Computed values

When ScHf5Zn6 [Immm] is calculated with r²SCAN, the volume-normalised absorption cross-section of a small spherical particle in water over 400–700 nm is 14 μm²/μm³ and the volume-normalised absorption cross-section of a small spherical particle in water over 700–1350 nm is 3.8 μm²/μm³.
We ran r²SCAN on Al6Pd4Ca [P-6m2] and found that its volume-normalised absorption cross-section of a small spherical particle in water over 400–700 nm is 26 μm²/μm³ and its volume-normalised absorption cross-section of a small spherical particle in water over 700–1350 nm is 2.9 μm²/μm³.